First-principles data

Calculations on an extra In atom in hydrogenated amorphous silicon carbide (SiC:H) with 42% H (Fermi level at mid-gap) with HSE06 on r2SCAN geometries (remark: not checked against measurements; the glass is a bond-switching model; no lower charge was tried) yield a preferred charge state of 1 e.
Calculations on the reaction La* + 3 Cl* + 2 CH4(g) → La vacancy + LaCl(CH3)2(g) + 2 HCl(g) at a top La atom (originally bonded to 8 Cl) on LaCl3(10-10) (1.96 nm² cell) with RPBE//r2SCAN+rVV10 (remark: r2SCAN+rVV10 missed its lab check on which materials etch) yield an overall energy of reaction per atom etched of 7.55 eV.
Calculations on an O atom (bonded to 3 In at 2.07 to 2.10 Å) in amorphous In-Ga-Zn-O (In:Ga:Zn = 5:1:3) (melt-quench model no. 2, without defects) with LAK on r2SCAN geometries (remark: such values missed their lab check; a learned potential made the glass) yield a ¹⁷O QCC (C_Q) of 3.37 MHz.
With PBEsol on HSE06 geometries, we obtain for a vacant Si site neighboring a vacant C site in 4H-SiC in P6$_3$mc, no. 186 (4H polytype, charge +1, spin 3/2, on the hexagonal site of C and the hexagonal site of Si, about C3v symmetry, nucleus: Si with 4 C at 1.85 to 1.89 Å, 1.85 Å from the atom with the most spin, mean of 3 alike) (remark: a state with opposed spins is lower; not HSE06's ground state; not a gapped ground state in this method; the isotropic part lacks core polarization) an isotropic part of the ²⁹Si hyperfine tensor of 8.05 MHz and an anisotropic ²⁹Si hyperfine constant b (A∥ = a + 2b) of 0.06 MHz.
With ωB97M-V/C-PCM//B3LYP-D4, we obtain for the aqueous cleavage of the Si-O bond of Si(SiH3)3-OH (a cluster model of silicon) by HF2⁻ (1 M etchant, 3 more waters treated explicitly, associative channel) (remark: this method missed its lab check) a free energy of the pre-reaction complex with respect to the isolated reactants at 25 °C of 23.4 kJ/mol, a free energy of TS1 with respect to the isolated reactants at 25 °C (Si–F formation with 2 H transfers) of 53.7 kJ/mol, a ΔG(separated reactants → intermediate adduct) at 25 °C of 36.5 kJ/mol and a ΔG of the product complex vs. separated reactants (25 °C) of 6.0 kJ/mol.
With HSE06, we obtain for a vacant In site neighboring a F atom occupying an O lattice site in cubic In$_2$O$_3$ (charge -1, spin 1/2, on the In site with 6 O at a mean 2.19 Å, about C1 symmetry, nucleus: O with 3 In at 2.10 to 2.11 Å, 2.99 Å from the atom with the most spin) (remark: this charge is never the stable one) an integrated p spin density inside the atomic PAW sphere of 0.023 electrons.
Calculations on a Sn atom occupying a Hf lattice site in monoclinic HfO$_2$ (defects of charge -2 at 1×10²⁰ cm⁻³, no scattering by free electrons or holes, mean over crystal directions) with r2SCAN + T-matrix and Boltzmann transport (remark: this method missed its lab check on dopants that give free carriers; the host's anharmonic force constants fit less well than usual) yield a κ$_{lat}$ at 300 K with the defects modeled as pure mass disorder of 12.8 W/m·K.
Calculations on Si at the coincidence interface of Mo(110) with Ta-terminated WC-type TaN(0001) (one solute atom per 1.05 nm², matched at 15:14 surface cells, rotated by 0.4°, TaN strained by 1.4% and -0.7%) with RPBE (remark: not checked against measurements; an idealized interface, with no sites tried inside the TaN) yield a ΔE$_{seg}$ for the most stable segregation site, bulk Mo substitutional reference (negative = attractive) of -0.35 eV.
With r2SCAN+rVV10, we obtain for an inhibitor layer of aniline (bound by aniline + OH* → C6H6N* + H2O) on wurtzite-structure (B4) CoO(0001) with 5.7 bridging OH per nm², standing in for the native oxide of cobalt (A = 1.40 nm², θ = 0.7 molecules nm⁻²) a top of the occupied states of the slab on the absolute (vacuum) energy scale of -4.06 eV and a slab CBM position on the absolute (vacuum) energy scale of -3.15 eV.
With CCSD(T)//PBE0-D3(BJ), we obtain for the gas-phase reaction AlCl(NH2)2 → Al(NH2)2 + Cl (remark: not checked against measurements) a BDE at 298 K of 505.9 kJ/mol.
Calculations on Ru(CH$_2$CHCHCH$_2$)* → Ru(CH$_2$CHCHCH)* + H* on Ru(0001) with r2SCAN+rVV10//rev-vdW-DF2 (remark: this method puts whole depositions too far uphill) yield a ΔE$_{rxn}$ (species adsorbed separately) of -0.30 eV.
With PBEsol + Boltzmann transport with a constant mean free path, we obtain for SrNiGe in Pnma, no. 62 (at the r2SCAN equilibrium geometry, lattice constants ordered b < a < c) (remark: the same calculation in r2SCAN missed its lab check; so anisotropic that a polycrystal's value can lie far from the mean) an apparent carrier concentration from the magnitude of the mean Hall coefficient at 295 K of 1.92 ×10²² cm⁻³ and a 295 K Hall mobility per nm of MFP of 1.35 cm²/Vs.
With HSE06 ΔSCF on r2SCAN geometries, we obtain for Mg on Ga's site next to a vacancy of O in β-Ga2O3 in C2/m (charge -1, on the O site with 3 Ga at 1.84 to 1.94 Å and the Ga site with 6 O at 1.94 to 2.07 Å, atom: O with 2 Ga at 1.81 to 1.91 Å and 1 Mg at 1.97 Å, 2.0 Å from the defect) (remark: such values missed their lab check) a ΔE$_B$(O 1s) relative to the same site in the perfect lattice of -0.80 eV and an O 1s core-level binding energy shift relative to the average over O sites in the perfect crystal of -1.03 eV.
With B3LYP-D4/C-PCM, we obtain for transition state 2 of the aqueous-phase Ge(OH)$_3$-SnH$_3$ + HF reaction (Ge–Sn scission, cluster model of GeSn) (3 further explicit waters, etchant at 1 mol/L, associative path; at this point: Ge-Sn breaks) (remark: the vibrations don't confirm a saddle) a r(Ge–Sn_leaving) of 3.738 Å and a magnitude of the imaginary frequency ν‡ of 21 cm^-1.
With ωB97X-D3(BJ), we obtain for gaseous IrH2 (name: iridium dihydride) an Ir Hirshfeld charge of 0.09 e, a Hirshfeld charge on each H atom of -0.04 e, a Hirshfeld spin on Ir of 1.01 and a Hirshfeld ρ$_s$ per H atom of 0.00.
Calculations on the gas-phase ion-pair formation e⁻ + SnMe3(CH2Ph) → SnMe2(CH2Ph)⁺ + CH3⁻ + e⁻ with PBE0-D3(BJ)//ωB97X-D3(BJ) (remark: not checked against measurements) yield a thermochemical threshold at 0 K of 8.94 eV.